Calculated properties

## tetragonal FeF3 (iron fluoride) (I4_1/amd, #141), Fe-site Mn, 1 in 8
r²SCAN+rVV10 results
net μ_spin per cell: 1 μ_B
largest local magnetic moment (spin contribution): 4.150 μ_B

## trigonal intermetallic RhCu2Al3 (P-3m1, #164), neutral N interstitial defect, 36-atom cell
SCAN+rVV10 results
DOS near E_F (about ±0.4 eV): 0.259 states/eV per atom

## rhombohedral intermetallic Pt4Ni3 (R3, #146), neutral Ni vacancy, 28-atom cell, Pt-rich
r²SCAN+rVV10 results
remark: doubtful: it includes the strain energy of another functional's geometry
E_form: 1.18 eV

## tetragonal CeTeCl (100) surface (P4/nmm, #129), 4.4 Å film
PBEsol+SOC results
γ_surf: 0.34 J/m2

## W2Mo2S5Te3 (P3m1), Bi substituting for Te (site 3 of 3), 1 in 9
LDA results
calculated energy gap between occupied and unoccupied states: 0.000 eV

## orthorhombic La2Pt3As (lanthanum platinum arsenide) (Fmmm, #69), As-site Bi, 1 in 6
SevenNet-0 (machine-learned potential) results
ΔE_sub: 1.35 eV

## cubic intermetallic NbV4In (F-43m, #216), neutral Nb-on-In antisite defect, 24-atom cell, from the pure elements
HSE06 results
remark: doubtful: it includes the strain energy of another functional's geometry
E_form: -0.57 eV

## Ti3NbGe5Si3 (P2), Zn substituting for Ge (next to 4 Ge, 1 Nb, 5 Si and 4 Ti), 1 in 15
HSE06 results
ΔE_sub: 0.60 eV

## tetragonal Au4In2SnSb (gold indium tin antimonide) (I4/mmm, #139), Sn-site Pb, 1 in 4
r²SCAN+SOC results
DOS near E_F (about ±0.4 eV): 0.394 states/eV per atom

## MnAuAg (I4mm), (100) surface, 5.0 Å film
HSE06 results
DOS near E_F (about ±0.2 eV): 0.316 states/eV per atom
degree of spin polarisation around E_F: -23.70 %
largest local magnetic moment (spin contribution): 4.592 μ_B

## hexagonal Rb6AsBi (P-6m2, #187)
r²SCAN+rVV10 results
remark: doubtful: it includes the strain energy of another functional's geometry
formation energy from the elements: -0.43 eV atom⁻¹

## tetragonal ordered In0.6Ga0.4P (I-4m2, #119)
HSE06 results
formation energy from the elements: -0.37 eV atom⁻¹